{"compound": "KCdScCl₆", "space_group": "P3̄1c, No. 163", "method": "r2SCAN+rVV10", "average volume per atom [Å^3/atom]": 28.1}
{"compound": "NaLa₂CoO₆", "space_group": "P2₁/c, No. 14", "method": "r2SCAN+U", "average volume per atom [Å^3/atom]": 12.4}
{"compound": "NpHIBr", "space_group": "R3m", "method": "r2SCAN+rVV10", "average volume per atom [Å^3/atom]": 26.0}
{"compound": "CsKHfS₃", "space_group": "C2/c, No. 15", "method": "r2SCAN+rVV10", "average volume per atom [Å^3/atom]": 30.6}